[QSGW with the vertex] Ba2GeTe2Se2 (P21/m, monoclinic): quasiparticle band gap from QSGW including vertex corrections = 2.16 eV, Eg^dir (QSGW + vertex) = 2.18 eV